DFT results

Calculations on LaAgF4 (P4/mmm) with HSE yield an onset of strong absorption (10 per μm) of 7.681 eV, a reflectance at 589 nm of 4.283 %, a refractive index at 589 nm of 1.522, an extinction coefficient at 589 nm of 0.000, a refractive index at 193 nm of 1.667 and an extinction coefficient at 193 nm of 0.015.
With evGW0@r2SCAN, we obtain for AlSb2O4Br (P4/mmm) an onset of strong absorption (10 per μm) of 3.964 eV, a reflectance at 589 nm of 17.24 %, a refractive index at 589 nm of 2.420, an extinction coefficient at 589 nm of 0.000, a refractive index at 193 nm of 2.928 and an extinction coefficient at 193 nm of 2.192.
Calculations on Li2SrPbBi2 (P-3m1) with r2SCAN+D3(BJ) yield an onset of strong absorption (10 per μm) of 0.907 eV, a reflectance at 589 nm of 59.88 %, a refractive index at 589 nm of 4.271, an extinction coefficient at 589 nm of 3.846, a refractive index at 193 nm of 0.987 and an extinction coefficient at 193 nm of 1.877.
Calculations on K2OsZnC6N6 (Fm-3m) with HSE yield an onset of strong absorption (10 per μm) of 5.755 eV, a reflectance at 589 nm of 7.056 %, a refractive index at 589 nm of 1.723, an extinction coefficient at 589 nm of 0.000, a refractive index at 193 nm of 1.742 and an extinction coefficient at 193 nm of 1.272.
Calculations on disodium peroxide (P42/mnm, #136) with mTASK yield an onset of strong absorption (10 per μm) of 9.315 eV, a reflectance at 589 nm of 1.952 %, a refractive index at 589 nm of 1.325, an extinction coefficient at 589 nm of 0.000, a refractive index at 193 nm of 1.379 and an extinction coefficient at 193 nm of 0.005.
Calculations on NaAgF2 (P63/mmc, #194) with r2SCAN+rVV10 yield an onset of strong absorption (10 per μm) of 4.662 eV, a reflectance at 589 nm of 6.455 %, a refractive index at 589 nm of 1.681, an extinction coefficient at 589 nm of 0.000, a refractive index at 193 nm of 1.668 and an extinction coefficient at 193 nm of 0.530.
Calculations on Be2TeO (Cmmm, #65) with evGW0@r2SCAN yield an onset of strong absorption (10 per μm) of 4.587 eV, a reflectance at 589 nm of 18.59 %, a refractive index at 589 nm of 2.513, an extinction coefficient at 589 nm of 0.077, a refractive index at 193 nm of 3.090 and an extinction coefficient at 193 nm of 1.653.
With DFT-LDA, we obtain for MgPb2S2Se (I4/mmm) an onset of strong absorption (10 per μm) of 1.940 eV, a reflectance at 589 nm of 44.63 %, a refractive index at 589 nm of 4.867, an extinction coefficient at 589 nm of 0.857, a refractive index at 193 nm of 1.300 and an extinction coefficient at 193 nm of 1.583.
Calculations on YSeCl (F-43m, #216) (fixed LaSeCl cell) with GW (G0W0@PBE) yield an onset of strong absorption (10 per μm) of 4.329 eV, a reflectance at 589 nm of 15.34 %, a refractive index at 589 nm of 2.288, an extinction coefficient at 589 nm of 0.000, a refractive index at 193 nm of 1.727 and an extinction coefficient at 193 nm of 1.960.
Calculations on 1T-SnSe2 (P-3m1) with PBEsol+D3(BJ) yield an onset of strong absorption (10 per μm) of 1.280 eV, a reflectance at 589 nm of 49.11 %, a refractive index at 589 nm of 4.451, an extinction coefficient at 589 nm of 2.296, a refractive index at 193 nm of 1.252 and an extinction coefficient at 193 nm of 2.388. Measurements on it find a refractive index of 3.26 (at 589 nm, middle principal value).
Calculations on NaCuAl2O4 (R-3m) (1 + 1 superlattice) with CAM-B3LYP yield an onset of strong absorption (10 per μm) of 8.574 eV, a reflectance at 589 nm of 5.538 %, a refractive index at 589 nm of 1.615, an extinction coefficient at 589 nm of 0.000, a refractive index at 193 nm of 1.724 and an extinction coefficient at 193 nm of 0.000.
Calculations on CaMg2NAs (P4/mmm, #123) with MN15 yield an onset of strong absorption (10 per μm) of 2.980 eV, a reflectance at 589 nm of 23.68 %, a refractive index at 589 nm of 2.896, an extinction coefficient at 589 nm of 0.000, a refractive index at 193 nm of 2.843 and an extinction coefficient at 193 nm of 2.373.